Computed values

Within HSE06, a Ti-on-W substitution in 2H-tungsten diselenide [P6₃/mmc, #194] (Δμi = 0 for all elements, relative to the elemental phases) (remark: a lower state may be missing; a hybrid suits this metal reservoir poorly; not checked against measurements) is found to have a formation energy in the 0 charge state with the Fermi level at the valence band maximum of -0.81 eV. The adsorbed product of the step WF5* → WF4* + F* (earlier: WF6 dissociates at its bond to F) on pristine iridium (111) substrate (adsorbed at an areal density of 0.98/nm²) was studied in r2SCAN on r2SCAN+rVV10 geometries (remark: the product may have lower forms), where its WF after adsorption equals 6.26 eV. a shorted capacitor of polar (Pca21) Hf0.5Zr0.5O2 (001) between Ti-ended TiN(111) electrodes (8 cation planes thick, ordered alloy, rock-salt TiN strained to fit the film, abrupt single-domain model, polarization counted from cubic fluorite, with 1/6 O removed for each outermost cation at its top interface, polarized away from the top interface) was studied in LDA on r2SCAN+rVV10 geometries (remark: not checked against measurements; the film became distorted at an interface), where its internal electric field along the film normal (positive along the polarization) equals -1.3 MV/cm. The inclusion of four hexagonally stacked layers on (111) in cubic boron arsenide [F4̄3m, #216] (interface pair recurring every 53 Å) was studied in TASK on r2SCAN geometries (remark: not checked against measurements; a shift away from the gap comes only from the repetition), where its theoretical band gap reduction equals 0.067 eV, its VBM shift relative to the perfect crystal equals 0.106 eV and its CBM shift relative to the perfect crystal equals 0.039 eV.